Simulation summary

nickel, Ga–vacancy pair moving on the Ni sublattice, path: the lowest for long-range travel; GGA-PBEsol (remark: the same calculation in RPBE missed its lab check); ΔP_min, lowest principal value of the transition-state elastic dipole tensor less the orientational average of the ground-state one (P > 0 for expansion): -1.1 eV; intermediate principal component of the activation elastic dipole, saddle point minus orientation-averaged ground state (positive if it expands the crystal): -0.1 eV; largest principal value of the saddle-point elastic dipole tensor relative to the orientationally averaged ground-state dipole tensor (positive for lattice expansion): 8.3 eV
bcc tantalum, Ge–vacancy pair moving on the Ta sublattice, path: the lowest for long-range travel; RPBE (remark: the same calculation in PBEsol missed its lab check); ΔP_min, lowest principal value of the transition-state elastic dipole tensor less the orientational average of the ground-state one (P > 0 for expansion): -3.2 eV; intermediate principal component of the activation elastic dipole, saddle point minus orientation-averaged ground state (positive if it expands the crystal): 2.1 eV; largest principal value of the saddle-point elastic dipole tensor relative to the orientationally averaged ground-state dipole tensor (positive for lattice expansion): 3.2 eV
zinc-blende boron nitride, diffusion of interstitial Ag, path: the lowest for long-range travel, charge 0; r²SCAN (remark: not checked against measurements); ΔP_min, lowest principal value of the transition-state elastic dipole tensor less the orientational average of the ground-state one (P > 0 for expansion): -28.0 eV; intermediate principal component of the activation elastic dipole, saddle point minus orientation-averaged ground state (positive if it expands the crystal): -1.6 eV; largest principal value of the saddle-point elastic dipole tensor relative to the orientationally averaged ground-state dipole tensor (positive for lattice expansion): 29.9 eV
wurtzite BeO in P63mc, Ti migration by the vacancy mechanism, path: the lowest for long-range travel within one plane, on Be's site, paired with a vacancy of Be, charge 0; HSE (remark: a rival form or path lies close; not checked against measurements); ΔP_min, lowest principal value of the transition-state elastic dipole tensor less the orientational average of the ground-state one (P > 0 for expansion): -5.3 eV; intermediate principal component of the activation elastic dipole, saddle point minus orientation-averaged ground state (positive if it expands the crystal): 4.3 eV; largest principal value of the saddle-point elastic dipole tensor relative to the orientationally averaged ground-state dipole tensor (positive for lattice expansion): 17.7 eV